Computed values

[HSE06+D3] Er3Ga5O12 (space group #230) (remark: without LO-TO splitting): ω_max(Γ) = 783 cm⁻¹
[HSE06+D3] ilmenite CdSnO3 (space group #148): mean atomic volume = 12.7 Å³/atom
[r²SCAN] CdGa4As4Se (space group R3m): r2SCAN-BTE phonon thermal conductivity at 300 K, maximised over all directions = 14.52 W/mK
[Meep, on r²SCAN+rVV10] ZB InAs, gap: own, wavelength: 193, period: 100, width: 30, height: 150: WGP ER (λ = 193 nm) = 16.1 dB, 193 nm transmittance as a wire-grid polarizer = 32 %
[r²SCAN] B4 MgS: G-modulus = 21 GPa, Young's modulus of elasticity = 56 GPa
[r²SCAN with independent particles and HSE06's gap, where absorption reaches 1 per μm] La2Hf2O5S2 (space group #139) (remark: 0.70 eV above the gap): photon energy at α = 1 × 10⁴ cm⁻¹ = 3.99 eV
[r²SCAN] Zr5Al (space group #65): crystal density = 6.12 g/cm³, decomposition energy (negative if stable) = 37 meV per atom, crystal binding energy relative to isolated atoms = 5.51 eV/atom, density of states at the Fermi energy = 1.12 per eV per atom
[r²SCAN] Lu3Sb2Se (space group P-3m1), (10-13) surface: work function Φ = 3.36 eV